Calculated properties

tetragonal Pd₂CuIn (P4/mmm, #123)
functional: r²SCAN
density of states N(E) averaged over approximately E_F ± 0.4 eV: 0.237 states/eV per atom

trigonal HfNbTe₄ (P3̄m1, #164), point defect V_Nb⁰, 24-site supercell
functional: r2SCAN+D3(BJ)
density of states N(E) averaged over approximately E_F ± 0.4 eV: 0.430 states/eV per atom

rhombohedral KZrTe₂ (R3m, #160)
functional: r²SCAN
density of states N(E) averaged over approximately E_F ± 0.4 eV: 0.542 states/eV per atom

Ti3TaC (C2/m), F substituting for C, 1 in 6
functional: r²SCAN
density of states N(E) averaged over approximately E_F ± 0.4 eV: 1.021 states/eV per atom

trigonal SrRuNiO₆ (P312, #149), point defect Mn_Ru, dopant: Mn, 12.5%
functional: r²SCAN
density of states N(E) averaged over approximately E_F ± 0.4 eV: 0.317 states/eV per atom
DOS spin polarization near E_F: 90.95 %
total spin moment m_s of the cell: 15 Bohr magnetons
largest single-site spin moment (m_max): 2.236 Bohr magnetons

cubic MgFe₂ (Fd3̄m, #227), point defect V_Fe⁰, 24-site supercell
functional: HSE
density of states N(E) averaged over approximately E_F ± 0.4 eV: 0.477 states/eV per atom
DOS spin polarization near E_F: -44.11 %
largest single-site spin moment (m_max): 3.169 Bohr magnetons

monoclinic Hf₃Zr₃P₂As₂ (Cm, #8)
functional: DFT-LDA
density of states N(E) averaged over approximately E_F ± 0.4 eV: 0.609 states/eV per atom

CoNi2Sb (P4/mmm), Sn substituting for Sb, 25% Sn
functional: optB88-vdW
density of states N(E) averaged over approximately E_F ± 0.4 eV: 0.999 states/eV per atom

orthorhombic PtAu₅Cu₆ (Immm, #71)
functional: HSE
density of states N(E) averaged over approximately E_F ± 0.4 eV: 0.194 states/eV per atom

monoclinic Ni₆Cu₄Sn₃Bi (Cm, #8), point defect Ga_Sn (8-fold site), 1 out of 9
functional: vdW-DF2
density of states N(E) averaged over approximately E_F ± 0.4 eV: 0.525 states/eV per atom

rhombohedral MgTi₃Co₄ (R3̄m, #166), point defect Ti_Mg⁰, 32-site supercell
functional: GGA-PBEsol
density of states N(E) averaged over approximately E_F ± 0.4 eV: 0.857 states/eV per atom
DOS spin polarization near E_F: 16.95 %
total spin moment m_s of the cell: 8.332 Bohr magnetons
largest single-site spin moment (m_max): 0.813 Bohr magnetons

Ir7Rh (Fm-3m)
functional: DFT-LDA
density of states N(E) averaged over approximately E_F ± 0.4 eV: 1.022 states/eV per atom

orthorhombic RuNiGe₄ (Fmmm, #69), point defect V_Ru⁰, 24-site supercell
functional: GGA-PBEsol
density of states N(E) averaged over approximately E_F ± 0.4 eV: 0.423 states/eV per atom

L12 AuCu₃, point defect Bi_Au, 1 out of 8
functional: DFT-LDA
density of states N(E) averaged over approximately E_F ± 0.4 eV: 0.278 states/eV per atom

tetragonal YHf₂Rh₃ (P4/mmm, #123)
functional: HISS
density of states N(E) averaged over approximately E_F ± 0.4 eV: 0.455 states/eV per atom

monoclinic WMoSTe₃ (Pm, #6), point defect I_Te (site 3 of 6), 1 out of 12
functional: rVV10
density of states N(E) averaged over approximately E_F ± 0.4 eV: 0.370 states/eV per atom

monoclinic Mg₅In (C2/m, #12)
functional: GGA-PBEsol
remark: doubtful
density of states N(E) averaged over approximately E_F ± 0.4 eV: 0.396 states/eV per atom

In2AlN2As (P3m1), Se substituting for As, 1 in 4
functional: r²SCAN
density of states N(E) averaged over approximately E_F ± 0.4 eV: 0.064 states/eV per atom

orthorhombic Ti₅Mo (Cmmm, #65)
functional: HISS
density of states N(E) averaged over approximately E_F ± 0.4 eV: 0.685 states/eV per atom

TiAl3 (I4/mmm)
functional: vdW-DF-cx
density of states N(E) averaged over approximately E_F ± 0.4 eV: 0.383 states/eV per atom

tetragonal Mg₂ZnGa₉ (P4/mmm, #123), point defect V_Mg⁰, 24-site supercell
functional: GGA-PBEsol
density of states N(E) averaged over approximately E_F ± 0.4 eV: 0.366 states/eV per atom

tetragonal Sr₄PtAg (P4/mmm, #123), point defect Hg_Ag, 1 out of 4
functional: DFT-LDA
density of states N(E) averaged over approximately E_F ± 0.4 eV: 0.581 states/eV per atom

hexagonal Mg₃Y₃Au₂Ga (P6̄2m, #189)
functional: mBEEF
density of states N(E) averaged over approximately E_F ± 0.4 eV: 0.612 states/eV per atom

orthorhombic Ba₂Au₃Zn₄Sn (C222, #21)
functional: r2SCAN+SOC
density of states N(E) averaged over approximately E_F ± 0.4 eV: 0.458 states/eV per atom